Simulation summary

With r²SCAN, we obtain for tetragonal Y₂Co₄Si₃P [P4mm, #99] ([110] axis strained uniaxially by -2%) a magnetic moment per atom of 0.12 Bohr magnetons per atom.
Calculations on Ba2Li4Sn2SeS5Te2 [Cm] with GGA-PBEsol yield an E_form of -1.15 eV per atom.
Calculations on cubic Mn₃FeRu₁₂ [Im-3m, #229] with N12 yield a magnetic moment per atom of 0.29 Bohr magnetons per atom.
Calculations on 4Hb-tantalum disulphide (uniaxial ε_[1-100] = +3%, ε_⊥ = 0) with r²SCAN+D3(BJ) yield a density of states within about 0.4 eV of the Fermi energy of 0.527 states/eV per atom, a ΔE vs. the undeformed cell of 10.13 meV atom⁻¹ and a stress along the uniaxial loading direction (positive for tension) of 5.493 GPa.